Calculated properties

At the DFT-r2SCAN level, a neutral Co vacancy in RuCo2Ni (P4/mmm) (32-atom cell, from the pure elements) shows a formation energy E_f of 1.90 eV.
At the r2SCAN+SOC level, B1 TaC shows a DOS near E_F (about ±0.4 eV) of 0.296 states/eV per atom.
At the DFT-PBEsol level, Sr2Cu2ScAlN2 (Imma) shows an E_form of -0.50 eV/atom.
At the optB88-vdW level, a neutral missing Ir atom (VIr) in Sc4IrNiCu2 (R-3m) (32-site supercell) shows a DOS near E_F (about ±0.4 eV) of 0.752 states/eV per atom.
According to HISS, neutral interstitial Bi (Bi_i) in Cs2SrMgBi2 (P-4m2) (24-site supercell) has a calculated widest band gap in the vicinity of the Fermi level of 0.439 eV, a calculated ε(lowest unoccupied) − ε(highest occupied) of 0.357 eV, a total spin magnetic moment of the cell of 1 μ_B and a maximum spin magnetic moment on a single atom of 0.199 μ_B.
According to DFT-HSE06, the Ba3Al2Sn2 (100) surface (Immm) (4.6 Å thick) has a DOS near E_F (about ±0.2 eV) of 1.150 states/eV per atom.
According to MS1, a neutral missing Mg atom (VMg) (next to 4 Te) in ordered MgS0.25Te0.75 (Pmm2) (32-site supercell) has a total spin magnetic moment of the cell of 2 μ_B and a maximum spin magnetic moment on a single atom of 0.235 μ_B.
According to SevenNet-0 (machine-learned potential), Pd3Sn4 (R-3m) has a single-crystal elastic constant C44 of 17.08 GPa, a ν_VRH of 0.429, a longitudinal wave speed c_L in a polycrystal of 3.411 km/s, a polycrystalline transverse sound velocity of 1.200 km/s and a θ_D from elastic constants of 145.3 K.
At the PET-OMat-S (machine-learned potential) level, Ca2Zn3Ge (Pmc21) shows a min. optical phonon freq. at Γ (imag. as negative) of 46.53 cm-1.
According to rVV10, substitutional Bi on the Se site (BiSe) (site 3 of 4) in NbSn4S6Se4 (P3m1) (1 out of 12) (remark: doubtful: the cells may differ in a second way, such as a distortion that only some of them made, so their differences needn't come from the stated change) has a substitution energy of 0.42 eV.
At the DFT-r2SCAN level, substitutional Cd on the Au site (CdAu) in BaAuSn3 (I4mm) (1 out of 5) (remark: doubtful) shows a substitution energy of 0.82 eV.
According to DFT-HSE06, a neutral Hf-on-Pd antisite in Hf2PdNi3Al2 (P3m1) (32-atom cell, from the pure elements) (remark: doubtful: it includes the strain energy of another functional's geometry) has a formation energy E_f of 3.52 eV.
According to DFT-HSE06, a neutral Pb antisite on the Fe site (PbFe) (site 2 of 2) in PbFe2P4O14 (P-1) (42-atom simulation cell, with respect to the elemental phases) (remark: not the ground state) has a formation energy E_f of 3.86 eV.
According to DFT-r2SCAN, the CaZnO2 (10-10) surface (P3121) (15.7 Å thick) has an electron affinity of 2.08 eV.
According to r2SCAN+SOC, a neutral Be vacancy (10-fold site) in Be17Zr2 (R-3m) (38-atom cell, Be-rich) has a formation energy E_f of 2.09 eV.
At the PET-OMAD-S (machine-learned potential) level, Ta2NbW6Al3 (Immm) (remark: doubtful: it relaxed to a cell whose proportions differ from the given one's by over 8%) shows an atomic volume of 15.9 Å³/atom.
At the DFT-HSE06 level, a neutral missing Zr atom (VZr) (site 2 of 2) in Hf2Zr2MoC5 (R3m) (30-atom simulation cell, with respect to the elemental phases) (remark: doubtful: it includes the strain energy of another functional's geometry) shows a formation energy E_f of 10.40 eV.
At the DFT-r2SCAN level, the SrAgAl2Si (010) surface (Imm2) (8.8 Å thick) shows a surface energy of 0.93 J/m².
At the r2SCAN+D3(BJ) level, a neutral missing Sb atom (VSb) in ordered InP0.75Sb0.25 (R3m) (32-atom simulation cell, with respect to the elemental phases) (remark: doubtful) shows a formation energy E_f of 1.80 eV.
At the r2SCAN+SOC level, the Ti4GeC2Bi (11-20) surface (P-6m2) (4.7 Å thick) shows a calculated band gap of 0.00 eV.
According to HSE12s, the (010) surface of Mg3Pd3Ga2 (Cmcm) (9.9 Å film) has a calculated band gap of 0.00 eV.
At the TM level, the (100) surface of YInV2O8 (I-4m2) (10.5 Å film) shows a valence band maximum below the vacuum level of 7.33 eV.
According to TM, substitutional Si on the Ge site (SiGe) (site 2 of 2) in ordered Sn0.25Ge0.75Se2 (C2) (doped with 16.7% silicon) has a calculated widest band gap in the vicinity of the Fermi level of 1.910 eV and a calculated ε(lowest unoccupied) − ε(highest occupied) of 1.910 eV.
At the PET-OMat-S (machine-learned potential) level, BaInSnH (P3m1) shows an arithmetic mean of the Voigt and Reuss shear moduli of 22.89 GPa, an isotropic Young's modulus in the Voigt–Reuss–Hill (VRH) scheme of 55.34 GPa, a single-crystal elastic constant C11 of 79.03 GPa, a single-crystal elastic constant C12 of 14.52 GPa, a single-crystal elastic constant C13 of 19.79 GPa and a single-crystal elastic constant C33 of 35.66 GPa.